DFT results

AlN(0001), with NH2 on three in four of the top Al atoms and NH3 on the rest, surface N atom (bonded to 2 H and Al, and to Al of the adsorbate; donating 2 H bonds to N; 0.1 Å above the adsorbate-free surface's top heavy atom) beside intact adsorbed AlMe2(OiPr), coverage 1.00 per nm²; r²SCAN+rVV10 (remark: the slab has an unscreened polarization field); shortest bond length N-H: 1.03 Å; longest bond length N-H: 1.05 Å; bond length N-Al: 1.95 Å; bond length N-Al (to the adsorbate): 2.00 Å; shortest hydrogen-bond length from H to its acceptor (donated to N): 1.86 Å
Mn adatom on free-standing 1H-WS2 monolayer with a WS_3 vacancy cut from the upper face, one W removed with three of its S neighbours, adsorbed from above; r²SCAN+rVV10; Bader charge of Mn: 0.84 e; Hirshfeld moment of Mn: 3.16 μB; net spin moment: 1 μB; shortest Mn-S distance: 2.27 Å; shortest Mn-W distance: 3.05 Å